{"formula": "Gd+Ta co-substituted HfO2 with the tetragonal P42/nmc structure (cation-site fractions: 3.12% Gd, 3.12% Ta)", "case": "zero stress, one Hf30GdTaO64 special quasirandom structure (SQS)", "xc": "HSE06 on r2SCAN+rVV10 geometries", "remark": "not checked against measurements; 4f levels left out", "computed Eg (counting any defect levels) [eV]": 5.65}
{"formula": "an adlayer of atomic F on Al-terminated Al3Ti(110)", "case": "1.4 nm² cell", "xc": "rev-vdW-DF2", "remark": "the surface itself rearranges; may be far too high, as forms that rebuild the surface were set aside", "work function at a coverage of 15.0 per nm² [eV]": 4.84, "mean Bader charge per adsorbate at 15.0 per nm² [e]": -0.92, "work function at a coverage of 18.6 per nm² [eV]": 4.45, "mean Bader charge per adsorbate at 18.6 per nm² [e]": -0.92}
{"formula": "wurtzite GaN", "sg": "P63mc", "case": "interstitial Co, in the lowest form on its migration path", "xc": "r²SCAN", "remark": "the supercell may bias an open shell's anisotropy; not checked against measurements", "lowest principal value of the defect elastic dipole, q = +2, Fermi energy at the valence-band maximum (expansion positive) [eV]": 9.3, "intermediate principal double-force moment of the defect (elastic dipole, positive = expansive), charge +2, Fermi level at the top of the valence band [eV]": 17.4, "maximum principal elastic dipole, charge +2, EF − E_VBM = 0 (positive for expansion) [eV]": 17.4}
{"formula": "3C-SiC", "sg": "F-43m", "case": "Be on C's site, charge +4, Be relaxed off the site, like an interstitial beside a vacancy", "xc": "HSE06 (partly with r2SCAN force constants) + T-matrix", "remark": "not checked against measurements; the defect's scattering is probably a little low; a weak resonance can come from the cell's size; from a small supercell, whose images affect the defect strongly", "phonon frequency at the scattering resonance [THz]": 5.9}
{"formula": "a-Ga-Zn-O (cation ratio Ga:Zn = 1:1)", "case": "Ga atom (bonded to 4 O; 3.13 Å from the defect) at interstitial H (charge -1; as H on metal; nearest metals Zn at 1.6 Å, Zn at 1.9 Å, Ga at 2.2 Å, Ga at 3.0 Å and Ga at 3.1 Å)", "xc": "LAK on r2SCAN geometries", "remark": "such values missed their lab check; a learned potential made the glass; usually not the lowest form at this charge", "⁷¹Ga QCC (C_Q) [MHz]": -15.1}
{"formula": "an isolated pair of neutral Si and In atoms", "case": "lowest electronic state found, head-on collision, by centre-of-mass energy", "xc": "scalar-relativistic PBE0", "remark": "not checked against measurements", "distance of closest approach r0 at E = 1 eV [Å]": 1.916, "distance of closest approach r0 at E = 3 eV [Å]": 1.793, "distance of closest approach r0 at E = 10 eV [Å]": 1.567, "distance of closest approach r0 at E = 30 eV [Å]": 1.305, "distance of closest approach r0 at E = 100 eV [Å]": 1.019, "distance of closest approach r0 at E = 300 eV [Å]": 0.789}
{"formula": "the gas-phase dissociation TiMeF⁻ → TiMe + F⁻", "xc": "ωB97M-V//ωB97X-D3(BJ)", "remark": "not checked against measurements", "dissociation energy D_0 [eV]": 3.78}
{"formula": "cyclo[C(CH2CH3)CH2CH2CH2CH]* → cyclo[C(CH2CH3)CH2CH2CHCH]* + H* on Ni-terminated δ-Ni2Si(100) (axes b < a < c)", "xc": "harmonic transition-state theory on RPBE//rev-vdW-DF2", "base-10 logarithm of the forward reaction rate constant in s⁻¹ at 200 °C": 4.6, "base-10 logarithm of the forward reaction rate constant in s⁻¹ at 300 °C": 6.2, "base-10 logarithm of the forward reaction rate constant in s⁻¹ at 400 °C": 7.3, "log10 kb (s⁻¹ per site, unit coverages) at 300 °C": 8.0, "log₁₀ of the surface reaction probability per collision from the gas phase at 300 °C": -10.9}
{"formula": "bare Rh(111) slab", "case": "C atom (in C2H6ClSi; bonded to 3 H and Si; one of 2 alike) of reacted SiMe2Cl2 (split into C2H6ClSi (on Rh) and Cl (on Rh)), areal coverage of 1.01 per square nanometer", "xc": "r2SCAN on r2SCAN+rVV10 geometries", "remark": "other products may be lower", "C Bader charge (ground state) [e]": -0.75, "C Bader charge (core-hole state, incl. hole charge) [e]": -1.41, "Bader electrons gained by the adsorbate upon core-hole creation (overestimates the charge transfer)": 0.69, "highest minus lowest initial-state C 1s core-level shift (CLS) among like atoms [eV]": 0.11}
{"formula": "monoclinic ZrO2", "sg": "P21/c", "case": "interstitial Zn", "xc": "HSE", "remark": "a lower state may be missing; the host's gap may be too narrow; this method missed its lab check", "transition level ε(2+/0) measured from the VBM [eV]": 4.24, "transition level ε(2+/0) measured down from the CBM [eV]": 1.03}
{"formula": "the Σ7 (21-30)[0001] symmetric tilt grain boundary in hcp Hf", "xc": "GGA-PBEsol", "remark": "the same calculation in r2SCAN missed its lab check; may depend on the cell's size", "grain boundary energy [J m-2]": 0.694}
{"formula": "a-InGaZnO4 at a low density of 5.53 g/cm³", "case": "Ga atom (bonded to 4 O; 2.41 Å from the defect) at interstitial H (charge -1; as a hydroxyl; nearest metals Ga at 2.4 Å, In at 2.6 Å, In at 2.7 Å, Ga at 2.7 Å and Ga at 2.9 Å)", "xc": "r²SCAN", "remark": "not checked against measurements; a learned potential made the glass; metals trap two of the electrons, and in HSE06 such forms are almost never as stable as charge +1; without the cell's charged background, about 0.2 eV higher per unit of positive charge; with the core hole its sign may differ", "initial-state gallium 1s core-electron binding energy minus its mean value in the film without defects [eV]": -0.21, "initial-state gallium 1s core-electron binding energy minus that of the same atom without the defect [eV]": -0.06}
{"formula": "HCOOH adsorbed on the clean Cu(111) surface", "case": "molecular adsorption, coverage 1.14 nm⁻²", "xc": "rev-vdW-DF2", "shortest adsorbate–surface O–Cu distance [Å]": 2.16}
{"formula": "amorphous SiO2 film surface with an areal OH density of 4.1/nm²", "case": "(dimethylamino)dimethyl(octyl)silane adsorbed, 2.90 nm² periodic slab, gas held at 10 Pa", "xc": "transition-state theory on ωB97M-V//r2SCAN+rVV10", "remark": "not checked against measurements; crowded by its periodic images; one patch of a glass that a learned potential made; the slab has a lower form", "log10 of the equilibrium fractional coverage by the intact molecule at 250 °C, ignoring reactions": -3.7}
{"formula": "the second intermediate in the aqueous cleavage of the Si-O bond of Si(OH)3-OGe(OH)3 (a cluster model of SiGe's oxide) by HF2⁻", "case": "3 further explicit waters, etchant at 1 mol/L, associative path; at this point: adduct", "xc": "B3LYP-D4/C-PCM", "d(Si–O) for the bond to the leaving group [Å]": 2.017, "Si-F bond length (entering group) [Å]": 1.676, "angle between the newly formed bond and the leaving-group bond [degrees]": 176}
{"formula": "Co", "sg": "P63/mmc, no. 194", "case": "self-supporting film (orientation (11-20), thickness 0.49 nm), number of atomic layers N = 4", "xc": "r2SCAN on rescaled PBEsol geometries", "remark": "not checked against measurements", "formation energy per atom relative to the parent bulk crystal at 0 K [eV/atom]": 0.668, "excess energy normalized by the nominal surface area at 0 K [J m-2]": 2.50}
{"formula": "Ni3 Si1", "sg": "Pm-3m, no. 221", "case": "V_Si–F complex, F neighboring 12 Ni, incl. Si vacancy formation, μ_F from HF with H2 as product, μ_Si from pure Si", "xc": "RPBE on rescaled r2SCAN geometries", "remark": "not checked against measurements", "E_sol (no ZPE) [eV]": 5.29}
{"formula": "the gas-phase reaction ZrCp(NMe2)3 + HF → ZrCpF(NMe2)2 + HNMe2", "xc": "transition-state theory on r2SCAN-D4//PBE0-D3(BJ)", "remark": "not checked against measurements; the reactants first form a complex; the barrier from the reactants' complex may be much higher; at the collision or kT/h limit", "base-10 logarithm of the per-molecule reaction rate in s⁻¹ at 300 °C and p(co-reactant) = 100 Pa": 6.9}
{"formula": "near-interfacial V_O in an amorphous Al2O3/InGaZn4O7 bilayer, both layers amorphous", "case": "2.6 Å into the amorphous InGaZn4O7 from interface 2, total charge 0, reaction: the O vacancy + H2 → 2 H on its cations", "xc": "r²SCAN", "remark": "one path at one site in one model; the start differs between HSE06 and r2SCAN; only H's modes are counted; not checked against measurements", "ΔZPE of the forward barrier for H [eV]": -0.125, "forward-barrier shift from zero-point motion with deuterium [eV]": -0.088, "ΔZPE of the reverse barrier with hydrogen [eV]": -0.059, "ΔZPE of the reverse barrier with deuterium [eV]": -0.042, "ZPE(final state) − ZPE(initial state), H isotope [eV]": -0.066, "ΔZPE of reaction for D [eV]": -0.046}
{"formula": "amorphous HfO2 film surface with an areal OH density of 6.7/nm²", "case": "reaction O-[C3H9Si]* + MoCl5 → O-MoCl4* + [C3H9Si]Cl at a full inhibitor layer of (dimethylamino)trimethylsilane (bound by SiMe3(NMe2) + H* → SiC3H9* + C2H7N; 2.5 per nm²), less one molecule per cell,, supercell area of 1.19 nm²", "xc": "r2SCAN+rVV10", "remark": "not checked against measurements; one patch of a glass that a learned potential made; other bonds change too", "TS energy relative to separated reactants [eV]": 0.18, "transition-state energy relative to the adsorbed state [eV]": 2.42, "reaction energy from the separated reactants to the adsorbed products [eV]": -2.04, "overall reaction energy, separated reactants to separated products [eV]": -1.38}
{"formula": "adsorbed CH2CH2CH2C on Ru(0001)", "xc": "rev-vdW-DF2", "remark": "this method missed its lab check", "formation energy w.r.t. CH4(g) + H2(g) [eV]": 2.20}
{"formula": "substitutional In at the Ti site 4.2 Å below the Al-terminated γ-TiAl(110) surface", "case": "planes indexed using the cell with four atoms", "xc": "rev-vdW-DF2", "remark": "this method missed its lab check on pure metals", "ΔE for host + InH3(g) → host with In in place of one Ti + 3/2 H2(g) + Ti(s) [eV]": -1.16}
{"formula": "uncharged aqueous species [Ce(C2O4)(OH)(H2O)4]", "case": "distorted capped trigonal prismatic, doublet, ligand bound by 2 carboxyl O; ligand, in any protonation state: oxalate", "xc": "B3LYP-D4/C-PCM with no outer waters", "remark": "a structure keeps a stray imaginary mode", "O–H bond length for the most positively charged H [Å]": 0.971, "zero point energy EZP [kJ/mol]": 337.4, "coordination number of Ce": 7}
{"formula": "gas-phase reaction C2F5⁻ → C2F4⁻ + F", "case": "parent molecule: pentafluoroethyl radical", "xc": "ωB97M-V//ωB97X-D3(BJ)", "remark": "not checked against measurements", "dissociation energy D_0 [eV]": 5.08}